DFT results

When an Ir-for-Ga substitution (IrGa) in wurtzite gallium mononitride in P63mc (q = +2) is calculated with HSE06 (remark: from a small supercell, whose images affect the defect strongly), the on-site spring constant k_min of iridium in the most compliant direction is 20.9 eV/Å², the intermediate principal on-site spring constant k_mid of iridium is 25.4 eV/Å² and the Ir self-force constant along the stiffest principal axis is 25.4 eV/Å².